orthorhombic Pca2_1 ZrO2 with Y and Ge on 6.25% and 3.12% of the cation sites and compensating V_O on 1.56% of the O sites (zero stress, single Zr29Y2GeO63 SQS, homogeneous polarization switching via the tetragonal phase) was studied in HSE06 on r2SCAN+rVV10 geometries, where its calculated band gap (at the transition state) equals 5.17 eV.
wurtzite Al0.67Sc0.33N doped with O (12.5% of anion sites), charge-compensated by cation vacancies (4.17% of cation sites) (stress-free, single Al30Sc16N42O6 special quasirandom structure, lowest-barrier path found without constraints for polarization reversal in 48 formula units) was studied in HSE06 on r2SCAN+rVV10 geometries, where its calculated band gap (at the transition state) equals 4.13 eV.
Zn0.67Mg0.33O in the flat-layer P6_3/mmc-type hexagonal structure (planarity imposed), 16.7% of cation sites occupied by Be (fully relaxed Zn24Mg16Be8O48 supercell, one special quasi-random structure) was studied in DFT-PBEsol (remark: the same calculation in HSE06 missed its lab check), where its calculated band gap (counting any defect levels) equals 1.87 eV.
Ti-site co-substituted α-PbO2-type TiO2 (2 Ga + 2 Ta, 8-f.u. cell) (lowest arrangement found, stress-free, space group Cc) was studied in HSE06 on r2SCAN+rVV10 geometries (remark: not checked against measurements; the α-PbO2-type cell's phonons weren't tested), where its calculated band gap equals 4.43 eV.